Simulation summary

Compound	Case	Theory	Remark	log₁₀ of the surface reaction rate constant k (s⁻¹) from the adsorbed state at 25 °C	log₁₀ of the surface reaction rate constant k (s⁻¹) from the adsorbed state at 250 °C	log₁₀ of the surface reaction rate constant k (s⁻¹) from the adsorbed state at 600 °C
Si(110), with one H on each top Si atom	etch step (*Si)(*SiH)2SiH + HF(g) + NH3(g) → (*Si)(*SiH)2SiF + H2(g) + NH3(g) (HF replacing H, with NH3 as the proton's relay), 1.25 nm² cell	transition-state theory on rev-vdW-DF2//r²SCAN+rVV10	r2SCAN+rVV10 missed its lab check on barriers	-2.7	3.1	6.1